DFT results

DFT (r2SCAN) predicts that Re2 S1 Sn2 Te7 (P3m1) (remark: doubtful: it includes the strain energy of another functional's geometry) has a formation enthalpy of 0.10 eV/atom.

SevenNet-0+D3(BJ) (machine-learned potential) predicts that monoclinic L-histidine (C$_{6}$H$_{9}$N$_{3}$O$_{2}$) has a formation enthalpy of -0.40 eV/atom.

N12 gives intermetallic RhSn$_{2}$ (Fddd) (remark: doubtful: it includes the strain energy of another functional's geometry) a formation enthalpy of -0.53 eV/atom.

rev-vdW-DF2 predicts that the copper tin sulfide CuSnS$_{3}$ (P2$_{1}$/m) has a formation enthalpy of -0.30 eV/atom.

LAK gives the magnesium bismuth nitride Mg$_{4}$Bi$_{2}$N (I4/mmm) a formation enthalpy of -0.33 eV/atom.

revTPSS gives the rubidium manganese chloride RbMnCl$_{3}$ (Pm$\bar{3}$m) (remark: doubtful: it includes the strain energy of another functional's geometry) a formation enthalpy of -1.54 eV/atom. When RbMnCl3 (hexagonal, hexagonal BaTiO3 type, P63/mmc) is measured, the formation enthalpy is -224.7 kcal/mol (298 K, solution calorimetry).

BEEF-vdW gives Sc6TeS4 (C2/m) (remark: doubtful: it includes the strain energy of another functional's geometry) a formation enthalpy of -1.54 eV/atom.

DFT (r2SCAN) gives CoTi2Cu2 (P-3m1) (remark: doubtful) a formation enthalpy of 0.10 eV/atom.

PET-OMAD-S (machine-learned potential) gives intermetallic LiNbIrGa (F$\bar{4}$3m) a formation enthalpy of -0.53 eV/atom.

DFT (PBEsol) predicts that Al5 As1 Ga3 P7 (R3m) has a formation enthalpy of -0.49 eV/atom.

hybrid DFT (HSE06) predicts that As1 Bi2 Ga5 Sb2 (I$\bar{4}$m2) (remark: doubtful: it includes the strain energy of another functional's geometry) has a formation enthalpy of -0.18 eV/atom.

MS2 gives Mg2 S5 Te1 (C2/c) (remark: doubtful: it includes the strain energy of another functional's geometry) a formation enthalpy of -0.64 eV/atom.

HSE06+D3(BJ) gives C$_{30}$H$_{20}$OS (P$\bar{1}$) (remark: doubtful: it includes the strain energy of another functional's geometry) a formation enthalpy of 0.01 eV/atom.

DFT (PBEsol) predicts that intermetallic AuNiIn$_{2}$ (P3m1) has a formation enthalpy of 0.09 eV/atom.

PET-OMAD-S (machine-learned potential) predicts that intermetallic NbMo (R$\bar{3}$m) has a formation enthalpy of 0.29 eV/atom.

PET-OMAD-S (machine-learned potential) gives Be2 P4 Si1 Sn1 (I$\bar{4}$) a formation enthalpy of -0.30 eV/atom.

hybrid DFT (HSE06) predicts that CaIr2In7 (I4/mmm) has a formation enthalpy of -0.33 eV/atom.

r2SCAN+D3(BJ) predicts that Re3 Se2 Te4 (P3m1) has a formation enthalpy of 0.10 eV/atom.

MS0 gives the zirconium titanium tin sulfide Zr$_{2}$TiSnS$_{8}$ (P$\bar{3}$m1) (remark: doubtful: it includes the strain energy of another functional's geometry) a formation enthalpy of -1.28 eV/atom.

hybrid DFT (HSE06) gives Ni5PdIn9 (P31m) a formation enthalpy of -0.32 eV/atom.

mBEEF gives Ca2 Fe1 P2 Ru3 Si2 (Iba2) (remark: doubtful: it includes the strain energy of another functional's geometry) a formation enthalpy of -0.74 eV/atom.

DFT (r2SCAN) predicts that CaTiH5 (Imma) has a formation enthalpy of -0.25 eV/atom.

OFR2 predicts that intermetallic Cr$_{3}$Fe (Pm$\bar{3}$n) (remark: doubtful) has a formation enthalpy of 0.11 eV/atom.

DFT (PBEsol) predicts that intermetallic MoNi$_{3}$Co$_{2}$ (P$\bar{6}$m2) has a formation enthalpy of 0.12 eV/atom.

DFT (PBEsol) predicts that Mg1 Se3 Te1 Zn3 (Imm2) has a formation enthalpy of -0.70 eV/atom.

DFT (PBEsol) gives Ba1 Ca1 Co4 Ga8 Mg4 Sr2 (I4/mmm) a formation enthalpy of -0.29 eV/atom.

hybrid DFT (HSE06) predicts that Ta3CoBi (P21/m) has a formation enthalpy of 0.21 eV/atom.

SG4 predicts that the bismuth telluride Bi$_{10}$Te$_{3}$ (R$\bar{3}$m) (remark: doubtful: it includes the strain energy of another functional's geometry) has a formation enthalpy of -0.07 eV/atom.

DFT (PBEsol) predicts that MnFe3Co3Ni (P4mm) has a formation enthalpy of 0.01 eV/atom.

DFT (r2SCAN) gives the niobium arsenide NbAs$_{2}$ (Pa$\bar{3}$) a formation enthalpy of 0.08 eV/atom.

DFT (PBEsol) gives the hafnium zirconium nickel phosphide Hf$_{2}$ZrNi$_{4}$P$_{4}$ (I$\bar{4}$2m) a formation enthalpy of -0.94 eV/atom.

PET-OMat-S (machine-learned potential) gives intermetallic CoAu$_{3}$In$_{4}$ (P$\bar{3}$m1) a formation enthalpy of -0.14 eV/atom.